DFT results

Task: estimate the PBEsol at r²SCAN's lattice result for the sulfur–silicon complex (SN–SiAl) in aluminum nitride (AlN) (charge state +1, Cs symmetry).
Answer: mean distance from Si to 3 N neighbours (for the defect's Si) 1.781 Å